Calculated properties

When tetragonal SrSnO3 (I4/mcm) (start: r²SCAN) is calculated with GW (G₀W₀@r²SCAN), the calculated bandgap is 4.1 eV. As measured, SrSnO3 (orthorhombic perovskite, Pnma) has a band gap of 4.27 eV (indirect).
When BaCaTi2O6 (Amm2) is calculated with HSE06, the calculated bandgap is 3.8 eV.
When monoclinic GeAsTe3 (P21/m) is calculated with HSE06, the calculated bandgap is 0.0 eV.
We ran r²SCAN on Ruddlesden-Popper Sr3Fe2O7 and found that its calculated bandgap is 0.0 eV.
We ran GW (G₀W₀@r²SCAN) on tetragonal ordered MgTe0.8S0.2 (I-4m2) (start: r²SCAN) and found that its calculated bandgap is 4.0 eV.
When orthorhombic Ti3AlO (Cmcm) is calculated with r²SCAN, the calculated bandgap is 0.0 eV.
We ran r²SCAN on hexagonal Nd2Fe12P7 (P-6) (remark: 4f levels left out) and found that its calculated bandgap is 0.0 eV.
When monoclinic CaLaGa3OS6 (P21) is calculated with DD-r²SCANH with spin-orbit coupling, the calculated bandgap is 4.4 eV.
When monoclinic CaSc2Te4 (P2/m) is calculated with HSE06, the calculated bandgap is 0.8 eV.
We ran r²SCAN on monoclinic ordered AgAlTe1.5S0.5 (C2) and found that its calculated bandgap is 1.7 eV.
When rhombohedral Sr2Ca(PO4)2 (R-3m) is calculated with HSE06, the calculated bandgap is 7.4 eV.
When rhombohedral Ge4As2Te7 (R-3m) is calculated with HSE06, the calculated bandgap is 0.3 eV.
We ran HSE06 on monoclinic ordered Mg0.4Hg0.2Zn0.4Se (C2) and found that its calculated bandgap is 2.3 eV.
When monoclinic LiC2O2 (C2/m) is calculated with rev-vdW-DF2, the calculated bandgap is 2.2 eV.
When spinel CdFe2O4 is calculated with PBE0, the calculated bandgap is 4.2 eV. When it is measured, the band gap is 2.3 eV (n-type electrode).
When orthorhombic SmMnAlO5 (Pbam) is calculated with r²SCAN+U (remark: 4f levels left out), the calculated bandgap is 2.4 eV.
We ran r²SCAN on hexagonal NiTe and found that its calculated bandgap is 0.0 eV.
When rhombohedral K2Sn(BO3)2 (R-3m) is calculated with HSE06, the calculated bandgap is 4.3 eV.
We ran r²SCAN on cubic Ir3Sn7 (Im-3m) and found that its calculated bandgap is 0.0 eV.
When RbIF4 (I4/mcm) is calculated with HSE06, the calculated bandgap is 4.6 eV.
When rhombohedral CdGa4As4Se (R3m) is calculated with HSE06+D3, the calculated bandgap is 1.4 eV.
When tetragonal In2AlP3 (I-4m2) is calculated with DD-RSH-CAM with spin-orbit coupling, the calculated bandgap is 2.1 eV.
We ran HSE06 on orthorhombic ordered Sn0.5Ge0.5O2 (Cmmm) and found that its calculated bandgap is 3.1 eV.
When tetragonal Nd2Sb (I4/mmm) is calculated with r²SCAN+rVV10 (remark: 4f levels left out), the calculated bandgap is 0.0 eV.